Cu2FeCl6 (space group P-1); r²SCAN+U+rVV10 shifted to the HSE06 gap; n(0) 2.26; optical dielectric constant 5.10; refractive index at a wavelength of 589 nm 2.24; long-wavelength Δn 0.495; refractive-index anisotropy at 589 nm 0.895; lowest photon energy with direct absorption coefficient α_dir ≥ 1 μm⁻¹ 1.32 eV
rock-salt YN (space group Fm-3m); r²SCAN shifted to the HSE06 gap; n(0) 2.87; optical dielectric constant 8.24; refractive index at a wavelength of 589 nm 3.07; lowest photon energy with direct absorption coefficient α_dir ≥ 1 μm⁻¹ 1.56 eV; calculated energy difference ΔE (absorption onset minus band gap) 0.46 eV; lowest photon energy with direct absorption coefficient α_dir ≥ 10 μm⁻¹ 1.69 eV
InVO(PO4) (space group P-1, #2); r²SCAN+U shifted to the HSE06 gap; n(0) 1.98; optical dielectric constant 3.94; refractive index at a wavelength of 589 nm 2.05; long-wavelength Δn 0.087; refractive-index anisotropy at 589 nm 0.126; Abbe no. 17
Sr3NbAs3O (space group Pnma, #62); r²SCAN+rVV10 shifted to the HSE06 gap; n(0) 2.78; optical dielectric constant 7.70; refractive index at a wavelength of 589 nm 3.81; long-wavelength Δn 0.463; refractive-index anisotropy at 589 nm 1.363; lowest photon energy with direct absorption coefficient α_dir ≥ 1 μm⁻¹ 1.92 eV
LiZnBO3 (space group P-1, #2); r²SCAN shifted to the HSE06 gap; n(0) 1.67; optical dielectric constant 2.78; refractive index at a wavelength of 589 nm 1.68; long-wavelength Δn 0.071; refractive-index anisotropy at 589 nm 0.073; Abbe no. 63
Cs2PbGeCl6 (space group Fm-3m, #225); r²SCAN+rVV10 shifted to the HSE06 gap; n(0) 2.10; optical dielectric constant 4.41; refractive index at a wavelength of 589 nm 2.39; lowest photon energy with direct absorption coefficient α_dir ≥ 1 μm⁻¹ 1.97 eV; calculated energy difference ΔE (absorption onset minus band gap) 0.02 eV; lowest photon energy with direct absorption coefficient α_dir ≥ 10 μm⁻¹ 2.89 eV
SrMg2Ga2N4 (space group Cm, #8); r²SCAN shifted to the HSE06 gap; n(0) 2.25; optical dielectric constant 5.07; refractive index at a wavelength of 589 nm 2.35; long-wavelength Δn 0.032; refractive-index anisotropy at 589 nm 0.038; Abbe no. 15
Nb2SbO7F (space group Cmmm, #65); r²SCAN shifted to the HSE06 gap; n(0) 2.18; optical dielectric constant 4.74; refractive index at a wavelength of 589 nm 2.25; long-wavelength Δn 0.346; refractive-index anisotropy at 589 nm 0.416; Abbe no. 20
(PCl4)(ICl2) (space group P-421m, #113); r²SCAN+rVV10 shifted to the HSE06 gap; n(0) 1.90; optical dielectric constant 3.61; refractive index at a wavelength of 589 nm 1.97; long-wavelength Δn 0.107; refractive-index anisotropy at 589 nm 0.120; Abbe no. 16
KFe2Se3 (space group Cmcm); r²SCAN shifted to the HSE06 gap; n(0) 2.56; optical dielectric constant 6.53; refractive index at a wavelength of 589 nm 3.13; long-wavelength Δn 0.343; refractive-index anisotropy at 589 nm 0.618; lowest photon energy with direct absorption coefficient α_dir ≥ 1 μm⁻¹ 2.19 eV
C32H34 (space group P-1, #2); r²SCAN+rVV10 shifted to the HSE06 gap; n(0) 1.76; optical dielectric constant 3.09; refractive index at a wavelength of 589 nm 1.80; long-wavelength Δn 0.133; refractive-index anisotropy at 589 nm 0.146; Abbe no. 28
Sr4AlNbO8 (space group P21/c, #14); r²SCAN shifted to the HSE06 gap; n(0) 1.88; optical dielectric constant 3.55; refractive index at a wavelength of 589 nm 1.92; long-wavelength Δn 0.023; refractive-index anisotropy at 589 nm 0.025; Abbe no. 35
RbSn2(PO4)3 (space group R-3); r²SCAN shifted to the HSE06 gap; n(0) 1.64; optical dielectric constant 2.68; refractive index at a wavelength of 589 nm 1.65; long-wavelength Δn 0.017; refractive-index anisotropy at 589 nm 0.017; Abbe no. 67
Zn2FeWO6 (space group P1, #1); r²SCAN+U shifted to the HSE06 gap; n(0) 2.29; optical dielectric constant 5.24; refractive index at a wavelength of 589 nm 2.49; long-wavelength Δn 0.091; refractive-index anisotropy at 589 nm 0.217; lowest photon energy with direct absorption coefficient α_dir ≥ 1 μm⁻¹ 2.20 eV
Na2ZrGeTe4 (space group P2/m, #10); r²SCAN+rVV10 shifted to the HSE06 gap; n(0) 3.59; optical dielectric constant 12.9; refractive index at a wavelength of 589 nm 2.60; long-wavelength Δn 0.998; refractive-index anisotropy at 589 nm 1.172; lowest photon energy with direct absorption coefficient α_dir ≥ 1 μm⁻¹ 1.15 eV
C4H12N2O10Se2V2 (space group P21/c, #14); r²SCAN+rVV10 shifted to the HSE06 gap; n(0) 1.92; optical dielectric constant 3.70; refractive index at a wavelength of 589 nm 1.97; long-wavelength Δn 0.219; refractive-index anisotropy at 589 nm 0.242; Abbe no. 24